Computed values

* tetragonal ordered Sc0.5Al0.5N (space group I4_1/amd), under biaxial strain of -4.5% in the (110) plane: DFT-HSE06 volume 9.3 Å3/atom
* Sc3As2 (space group R-3m): PET-OMat-S (machine-learned potential) ΔH_f -0.99 eV/atom